Simulation summary

When an In atom (bonded to 5 O; 3.41 Å from the defect) at an O vacancy (charge +2; the missing O was bonded to 1 In and 2 Ga; nearest metals Ga at 2.4 Å, Zn at 2.7 Å, Ga at 2.7 Å, In at 2.8 Å and Zn at 2.8 Å) in InGaZnO<sub>4</sub> (amorphous, quench rate = 3 K/ps) is calculated with HSE06 on r²SCAN geometries (remark: such values missed their lab check, which had only other elements; a learned potential made the glass), the ¹¹⁵In C_Q is 116 MHz.